Simulation summary

ωB97M-V//ωB97X-D3(BJ) run on the gas-phase ligand exchange TaH2Cl3 + SiH4 → TaH3Cl2 + SiH3Cl (remark: not checked against measurements) finished: activation enthalpy at 298 K (from separated reactants, singlet path) = 74.8 kJ/mol
PBEsol ΔSCF on r²SCAN+rVV10 geometries run on fluorinated monoclinic HfO2(001), with 7.6 bridging F per nm², surface Hf atom (bonded to 4 O and 2 F, and to N of the adsorbate; 0.9 Å below the adsorbate-free surface's top heavy atom; one of 2 alike) beside intact adsorbed HfCp(NMe2)3, coverage 0.95 per nm² (remark: its lab check passed, but had no case like this; one of several forms of this termination; the surface is metastable, as it has a lower form; its calibration, in a metal, may not carry over; less sure for a transition metal in a compound) finished: core-level Hf 4f7/2 binding energy (from the vacuum level of the adsorbate-free surface, calibrated to one measured line) = 22.11 eV
r²SCAN+rVV10 run on a shorted capacitor of wurtzite Al0.67Sc0.33N (0001) between Mo(110) electrodes, 8 cation planes thick, ordered alloy with zigzag chains of the rarer cation, bcc Mo strained to fit the film, abrupt single-domain model, with 1/3 H added for each outermost cation at its top interface, polarized toward the top interface, planes counted from the interface that the polarization points away from (remark: not checked against measurements) finished: density of states at the Fermi level in cation plane 1 = 0.038 per eV per cation, density of states at the Fermi level in cation plane 2 = 0.0042 per eV per cation, density of states at the Fermi level in cation plane 3 = 0.00053 per eV per cation, density of states at the Fermi level in cation plane 4 = 8.3e-05 per eV per cation, density of states at the Fermi level in cation plane 5 = 0.00023 per eV per cation, density of states at the Fermi level in cation plane 6 = 0.0012 per eV per cation
LAK on r²SCAN geometries run on amorphous 2:3:1 indium-gallium-zinc oxide, Ga atom (bonded to 5 O; 3.90 Å from the defect) at interstitial H (charge +1; as a hydroxyl; nearest metals Ga at 2.5 Å, In at 2.6 Å, Ga at 2.7 Å, In at 2.9 Å and Ga at 2.9 Å) (remark: such values missed their lab check; a learned potential made the glass) finished: quadrupole coupling C_Q of ⁷¹Ga = -9.9 MHz
r²SCAN+rVV10 run on amorphous SiOₓ with x = 1.5 (modelled as Si44O66), reaction Si-O + NH3 → Si-NH2 + H-O of one molecule with one Si-O bond, at one 1.61 Å bond picked as typical, with the attacked Si bonded to 4 O, and the leaving O to 2 Si at an angle of 165° to the bond (remark: the glass is a bond-switching model) finished: zero-point correction to the transition-state energy (relative to the free gas and the empty glass) = 0.08 eV
binary-encounter-Bethe (BEB) theory on G0W0 levels//ωB97X-D3(BJ) run on gaseous AlCl2(dmae), name: dichloro(2-dimethylaminoethoxo)aluminium (remark: this method missed its lab check) finished: peak total electron-impact ionization cross section = 24.1 Å²
HISS run on an O vacancy with added H near the interface of orthorhombic Hf0.5Zr0.5O2(100) on amorphous Al2O3, 0.7 Å into the amorphous Al2O3 from interface 1 (remark: one site in one model; shallow levels aren't counted; the passivant doesn't stay bonded at the defect; its depth differs with its charge) finished: stable charge with the Fermi level at the VBM of orthorhombic Hf0.5Zr0.5O2 = 3 e, stable charge with the Fermi level at the CBM of orthorhombic Hf0.5Zr0.5O2 = 1 e
DFT (r2SCAN) run on non-crystalline In-Ga oxide of metal composition In:Ga = 1:1, O atom (neighbours Ga at 1.89 Å (which has 4 O), Ga at 1.93 Å (4 O), Ga at 1.94 Å (4 O); 2.34 Å from the defect) at an O vacancy (charge 0; the missing O was bonded to 2 In and 2 Ga; nearest metals In at 2.0 Å, Ga at 2.0 Å, Ga at 2.4 Å, In at 2.9 Å and In at 3.4 Å) (remark: not checked against measurements; a learned potential made the glass; with the core hole its sign may differ) finished: initial-state O 1s binding-energy shift (relative to its element's mean in the defect-free film) = 1.11 eV, initial-state O 1s binding-energy shift (relative to the same atom without the defect) = 0.95 eV
ωB97X-D3(BJ) run on pre-reaction complex of the gas-phase protolysis WBr5 + CH3CH(CH3)OH → W(CH3CH(CH3)O)Br4 + HBr, doublet finished: W-Br distance (bond that the reaction breaks) = 2.47 Å, W-Br Mayer bond order (bond that the reaction breaks) = 1.02, H-O distance (bond that the reaction breaks) = 0.97 Å, H-O Mayer bond order (bond that the reaction breaks) = 0.91, W-O distance (bond that the reaction forms) = 2.22 Å, W-O Mayer bond order (bond that the reaction forms) = 0.38
DFT-PBEsol run on alpha-cristobalite SiO2 (101) surface carrying 4.9 × 10¹⁴ single silanols/cm², band of the antisymmetric Ga-C stretch of CH3 bonded to Ga (2 modes per cell) at the reacting site after the step Hf-O-H* + GaMe3 → Hf-O-GaMe2* + CH4 (earlier: HfCl4 binds at O-H and loses Cl as HCl, then H2O replaces the grafted group's Cl with OH, releasing HCl (three times)), 1.6 nm² cell (remark: such values missed their lab check in r2SCAN+rVV10; the product may have lower forms; less sure, as it couples to atoms that were held) finished: harmonic wavenumber (intensity-weighted mean) = 602 cm-1
DFT-PBEsol run on copper dialuminide in I4/mcm, no. 140, randomly distributed substitutional Sn on Al sites, 6.2 per 100 lattice sites, or 9% of the Al sites finished: shortest distance from Sn to the nearest Sn = 2.90 Å, shortest distance from Sn to the nearest Cu = 2.61 Å, shortest distance from Sn to the nearest Al = 2.72 Å, shortest distance from Cu to the nearest Cu = 2.41 Å, shortest distance from Cu to the nearest Al = 2.48 Å, shortest distance from Al to the nearest Al = 2.64 Å
r²SCAN ΔSCF on r²SCAN+rVV10 geometries run on OH- and H-passivated Si(100)-2×1 (one of each per dimer, OH lining one side of the row and H the other), C atom (in a molecule with no bond to the surface; bonded to 3 H and O) of intact adsorbed SiMe3(OMe), coverage 0.85 per nm² (remark: not checked against measurements; the surface is metastable, as it has a lower form) finished: core-level C 1s binding-energy shift (relative to C bonded to 3 H and O in gaseous SiMe3(OMe)) = -0.30 eV, initial-state part of the C 1s shift (relative to C bonded to 3 H and O in gaseous SiMe3(OMe)) = 0.98 eV, final-state (screening) part of the C 1s shift (relative to C bonded to 3 H and O in gaseous SiMe3(OMe)) = -1.28 eV
r²SCAN on HSE06 geometries run on 4H-carborundum in P63mc, no. 186, Rh_i center, 4H polytype, charge 0, spin 1/2, about C1 symmetry, nucleus: C with 4 Si at 1.86 to 1.89 Å, 2.74 Å from the atom with the most spin (remark: in a test radical the isotropic part was over 25% off the all-electron value) finished: isotropic ¹³C hyperfine coupling a = 17.8 MHz, axial ¹³C hyperfine coupling b (A∥ = a + 2b) = 2.75 MHz
DFT (r2SCAN) run on O vacancy plus F close to the interface between monoclinic-phase HfO2(001) and amorphous SiO2, 0.5 Å into the monoclinic HfO2 from interface 2 (remark: one site in one model; not checked against measurements) finished: binding energy (positive if bound) relative to a free F atom (charge 0 before and after) = 6.00 eV
HSE06 ΔSCF on r²SCAN+rVV10 geometries run on (100) surface of Si0.5Ge0.5 with each dimer capped by OH at silicon and H at germanium, the groups alternating sides along the row, Ti atom (in Cl3Ti; bonded to 3 Cl, and to O of the surface) of the adsorbed product of the step O-H* + TiCl4 → O-TiCl3* + HCl, coverage 0.82 per nm² (remark: its lab check passed, but had no case like this; one random arrangement of the alloy; its calibration, in a metal, may not carry over; the product may have lower forms; less sure, as electrons probably drifted into a level that the hole pulls down; less sure for a transition metal in a compound) finished: core-level Ti 2p3/2 binding energy (from the vacuum level of the adsorbate-free surface, calibrated to one measured line) = 461.45 eV
PBEsol on rescaled r²SCAN geometries run on moly disilicide in I4/mmm, no. 139, O_i center, most stable site, O next to 2 Si and 2 Mo, O taken from O2 gas (remark: not checked against measurements) finished: solution energy (without zero-point energy) = 0.92 eV, solution energy (with zero-point energy from r2SCAN) = 0.97 eV